Simulation summary

We ran DD-RSH-CAM with spin-orbit coupling on AlAs and found that its calculated DD-RSH-CAM minimum direct gap minus fundamental gap is 0.87 eV.
We ran DD-RSH-CAM with spin-orbit coupling on MgPtF6 [Fm-3m] and found that its calculated DD-RSH-CAM minimum direct gap minus fundamental gap is 0.00 eV.
When triclinic BaBS3 [P1] is calculated with DD-RSH-CAM with spin-orbit coupling, the calculated DD-RSH-CAM minimum direct gap minus fundamental gap is 0.03 eV.
When phe-BeP2N4 is calculated with DD-RSH-CAM, the calculated DD-RSH-CAM minimum direct gap minus fundamental gap is 0.30 eV.